Calculations on an orthorhombic barium chloride(010) slab (4.7 Å film) with PBE0@PBE yield an ionization energy of 9.23 eV.
Calculations on an ordered Cd₀.₅Zn₀.₅Te(112̄0) slab (P3m1) (4.5 Å film) with PBE yield an ionization energy of 5.62 eV.
With HSE06@PBE, we obtain for a sheet of ordered InSe₀.₅S₀.₅ (P3m1) (1 layer) (remark: doubtful) an ionization energy of 6.78 eV.
With PBEsol, we obtain for a Ba2 La1 O6 Ta1(010) slab (C2/m) (6.1 Å film) an ionization energy of 4.59 eV.
Calculations on an Al2 As1 Ga1 P2(112̄0) slab (P3m1) (7.9 Å film) with PBE yield an ionization energy of 5.46 eV.
With PBEsol, we obtain for the (100) surface of Ba2CaB2O6 (C2/m) (8.4 Å film) an ionization energy of 4.05 eV.
Calculations on substitutional Pb on the Ga site (PbGa) in a sheet of gallium(II) sulfide (1 in 18) with HSE06 (remark: doubtful) yield an ionization energy of 4.87 eV.
Calculations on the (110) surface of BSb (F-43m) (7.4 Å film) with vdW-DF-cx yield an ionization energy of 4.87 eV.
With LDA, we obtain for the (110) surface plane of nantokite (copper(I) chloride) (5.8 Å film) (remark: doubtful: the cells may differ in a second way, such as a distortion that only some of them made, so their differences needn't come from the stated change) an ionization energy of 5.67 eV.
Calculations on a sheet of γ-gallium selenide (2 layers) with r2SCAN+D4 yield an ionization energy of 5.70 eV. Measurements on GaSe (phase not stated) find an ionisation energy of 5.4 eV.
With PBE, we obtain for a sheet of WS2 an ionization energy of 5.70 eV.
With r2SCAN, we obtain for the (11-20) surface of Al2AsSb (P3m1) (6.3 Å film) an ionization energy of 5.35 eV.
With HSE06@PBE, we obtain for an Al1 As1 In2 P2(112̄0) slab (P3m1) (4.2 Å film) an ionization energy of 5.93 eV.
With PBEsol, we obtain for a Lu1 O3 Y1(112̄0) slab (P3m1) (7.2 Å film) an ionization energy of 4.49 eV.
Calculations on a Pb1 S1 Sn1 Te1(112̄0) slab (R3m) (6.6 Å film) with PBE yield an ionization energy of 4.45 eV.
With PBE, we obtain for the (100) surface of Mg4Zn3O7 (C2/m) (9.5 Å film) an ionization energy of 4.40 eV.
Calculations on an ordered In₀.₅Ga₀.₅P₀.₅Sb₀.₅(112̄0) slab (R3m) (6.3 Å film) with PW91 yield an ionization energy of 4.79 eV.
With PBEsol, we obtain for a (111) film of sodium sulfide (about 11 Å thick, with K for the outermost Na) an ionization energy of 2.36 eV.
With HSE06@PBE, we obtain for an ordered Ge₀.₅Si₀.₅O₂(100) slab (Cmmm) (9.1 Å film) an ionization energy of 9.19 eV.
With HSE06, we obtain for a θ-alumina(100) slab (C2/m) (11.5 Å film) an ionization energy of 8.21 eV.
With HSE06@PBE, we obtain for a sheet of Se1 Te1 W1 (P6₃mc) (2 layers) (remark: doubtful) an ionization energy of 5.35 eV.
Calculations on a polar orthorhombic zirconia(100) slab (10.5 Å film) with PBE0@PBE (remark: doubtful: a label or description may not fit the structure that was computed) yield an ionization energy of 8.92 eV.
With HSE06@PBE, we obtain for a Hg1 Se1 Te2 Zn2(100) slab (Imm2) (4.3 Å film) an ionization energy of 5.83 eV.
Calculations on an ordered Sn₀.₅Si₀.₅O₂(100) slab (P4̄2₁m) (9.1 Å film) with PBE yield an ionization energy of 7.39 eV.
Calculations on an ordered Mg₀.₅Zn₀.₅O(112̄0) slab (P3m1) (9.8 Å film) with PBEsol yield an ionization energy of 5.76 eV.
Calculations on a sheet of silicon phosphide (C2/m) (1 layer) with LDA yield an ionization energy of 5.96 eV.
With rev-vdW-DF2, we obtain for a sheet of Sn2S3Se (Cm) (2 layers) (remark: doubtful) an ionization energy of 6.31 eV.
With HSE06, we obtain for a sheet of ordered SnSe₁.₅S₀.₅ an ionization energy of 6.57 eV.
Calculations on a sheet of C1 O2 Ti2 (I4̄m2) (2 layers) with PBE+D3(BJ) yield an ionization energy of 6.74 eV.
With PBEsol, we obtain for an ordered Mg₀.₂₅Zn₀.₇₅O(100) slab (Imm2) (3.5 Å film) an ionization energy of 5.51 eV.
With PBE, we obtain for an As1 Hg2 I1(112̄0) slab (R3m) (4.4 Å film) an ionization energy of 5.56 eV.
With revPBE, we obtain for a sheet of α-PbO (P4/nmm) (4 layers) an ionization energy of 4.01 eV.